YScSe2 (P-3m1) was studied in DFT-PBEsol, where its net magnetic moment μ equals 0.00 μ_B/atom.

ThSbN (P4/nmm) was studied in r2SCAN+rVV10, where its net magnetic moment μ equals 0.00 μ_B/atom.

TlAgZrTe3 (Cmc21) was studied in DFT-r2SCAN, where its net magnetic moment μ equals 0.00 μ_B/atom.

Within DFT-PBEsol, LiAu3 (Pm-3m) is found to have a net magnetic moment μ of 0.00 μ_B/atom.